Calculated properties

Q: What does r2SCAN give for As on Hf's site in monoclinic HfO2 (space group P21/c) (net spin 1 μB at charge -2 and 0 μB at charge -3) (remark: one charge is never the lowest (negative U); the same atoms are lower as another defect)?
A: The configuration coordinate displacement ΔQ for the -2/-3 transition is 3.60 amu^½ Å and the maximum atomic displacement between charge states -2 and -3 is 0.24 Å.